Relaxed structures from a DFT study of gaseous Sn(dmae)2; name: bis(2-dimethylaminoethoxo)tin

They can include metastable forms and fragments. An ion may have rearranged or come apart. Learned potentials proposed many of the starting structures.

The neutral form of Sn(dmae)2 (8 C, 20 H, 2 N, 2 O and 1 Sn atoms, singlet), relaxed in ωB97X-D3(BJ):
33
pbc="F F F"
Sn -0.428 -0.367 0.964
O 1.411 0.421 0.504
C 2.352 -0.333 -0.194
C 1.704 -1.484 -0.968
N 0.78 -2.228 -0.1
C -0.101 -3.107 -0.87
C 1.471 -2.962 0.959
H 3.132 -0.733 0.488
H 2.89 0.298 -0.93
H 1.097 -1.07 -1.785
H 2.472 -2.157 -1.398
H -0.818 -3.591 -0.19
H 0.473 -3.894 -1.396
H -0.662 -2.5 -1.593
H 2.045 -2.269 1.589
H 0.728 -3.465 1.596
H 2.16 -3.723 0.544
O -1.22 -0.262 -0.927
C -1.619 0.962 -1.461
C -0.94 2.141 -0.761
N -1.045 2.001 0.697
C -2.417 2.151 1.18
C -0.133 2.905 1.399
H -1.36 1.022 -2.537
H -2.722 1.082 -1.411
H 0.133 2.129 -0.998
H -1.369 3.106 -1.099
H -2.821 3.156 0.954
H -2.438 1.996 2.269
H -3.067 1.395 0.718
H -0.195 2.718 2.482
H 0.894 2.697 1.069
H -0.388 3.965 1.208

The cation of Sn(dmae)2 (8 C, 20 H, 2 N, 2 O and 1 Sn atoms, charge +1, doublet), relaxed in ωB97X-D3(BJ):
33
pbc="F F F"
Sn 0.073 0.568 -0.131
O -0.897 -0.762 -1.222
C -2.259 -0.954 -0.894
C -2.543 -0.563 0.558
N -1.981 0.777 0.862
C -1.889 1.011 2.319
C -2.744 1.857 0.204
H -2.904 -0.39 -1.592
H -2.509 -2.021 -1.015
H -2.048 -1.276 1.233
H -3.626 -0.572 0.768
H -1.424 1.99 2.502
H -2.898 1.004 2.765
H -1.27 0.231 2.776
H -3.782 1.87 0.574
H -2.755 1.709 -0.884
H -2.273 2.825 0.425
O 0.757 -0.345 1.481
C 2.011 -0.983 1.344
C 2.297 -1.342 -0.116
N 2.058 -0.175 -1.002
C 1.944 -0.581 -2.419
C 3.094 0.865 -0.835
H 2.002 -1.917 1.929
H 2.812 -0.348 1.762
H 3.332 -1.702 -0.241
H 1.607 -2.135 -0.441
H 1.13 -1.308 -2.526
H 1.718 0.301 -3.033
H 2.894 -1.023 -2.761
H 2.859 1.722 -1.481
H 3.13 1.205 0.208
H 4.083 0.465 -1.116

The anion of Sn(dmae)2 (8 C, 20 H, 2 N, 2 O and 1 Sn atoms, charge -1, doublet), relaxed in ωB97X-D3(BJ):
33
pbc="F F F"
Sn 3.103 1.125 1.448
O 2.669 -0.711 0.576
C 1.604 -1.471 1.057
C 1.281 -2.673 0.168
N 0.664 -2.343 -1.118
C 1.608 -1.744 -2.051
C 0.031 -3.501 -1.711
H 0.677 -0.87 1.161
H 1.825 -1.876 2.072
H 2.207 -3.276 0.02
H 0.563 -3.308 0.718
H 2.379 -2.476 -2.387
H 2.127 -0.91 -1.564
H 1.067 -1.381 -2.942
H 0.752 -4.323 -1.937
H -0.458 -3.217 -2.659
H -0.743 -3.904 -1.037
O 1.157 1.81 1.238
C 0.517 1.728 -0.001
C -1 1.567 0.118
N -1.729 2.782 0.49
C -1.432 3.218 1.848
C -3.155 2.603 0.316
H 0.712 2.631 -0.621
H 0.878 0.858 -0.586
H -1.212 0.739 0.832
H -1.384 1.25 -0.868
H -0.347 3.306 1.981
H -1.802 2.493 2.608
H -1.917 4.192 2.035
H -3.685 3.54 0.557
H -3.383 2.339 -0.729
H -3.574 1.801 0.97

The neutral form of Sn(dmae) (4 C, 10 H, 1 N, 1 O and 1 Sn atoms, doublet), relaxed in ωB97X-D3(BJ):
17
pbc="F F F"
Sn -1.462 1.875 -0.761
O 0.517 2.206 -1.109
C 1.344 1.09 -1.011
C 0.98 0.27 0.228
N -0.454 -0.091 0.203
C -0.976 -0.356 1.549
C -0.705 -1.243 -0.675
H 1.285 0.449 -1.917
H 2.402 1.4 -0.917
H 1.602 -0.639 0.327
H 1.143 0.903 1.113
H -0.469 -1.223 2.012
H -0.828 0.531 2.18
H -2.054 -0.566 1.491
H -0.321 -1.036 -1.682
H -1.787 -1.417 -0.752
H -0.217 -2.154 -0.279

The cation of Sn(dmae) (4 C, 10 H, 1 N, 1 O and 1 Sn atoms, charge +1, singlet), relaxed in ωB97X-D3(BJ):
17
pbc="F F F"
Sn 0.465 0.816 -2.228
O -1.31 0.051 -2.062
C -1.748 -0.5 -0.826
C -0.542 -0.91 0.015
N 0.499 0.155 -0.021
C 0.093 1.342 0.767
C 1.809 -0.353 0.444
H -2.371 -1.386 -1.025
H -2.383 0.235 -0.302
H -0.826 -1.127 1.058
H -0.089 -1.817 -0.413
H -0.037 1.076 1.828
H 0.87 2.118 0.692
H -0.858 1.745 0.388
H 2.122 -1.202 -0.18
H 1.743 -0.688 1.492
H 2.562 0.445 0.374

The anion of Sn(dmae) (4 C, 10 H, 1 N, 1 O and 1 Sn atoms, charge -1, triplet), relaxed in ωB97X-D3(BJ):
17
pbc="F F F"
Sn 0.548 3.873 -1.509
O 0.315 2.384 -0.067
C 1.188 1.313 -0.048
C 0.639 0.116 0.734
N -0.661 -0.377 0.288
C -1.018 -1.591 0.982
C -0.771 -0.52 -1.149
H 1.465 0.971 -1.072
H 2.162 1.569 0.437
H 1.406 -0.698 0.679
H 0.537 0.398 1.797
H -0.334 -2.445 0.753
H -0.987 -1.424 2.072
H -2.043 -1.898 0.714
H -0.64 0.457 -1.635
H -1.778 -0.892 -1.4
H -0.027 -1.235 -1.575
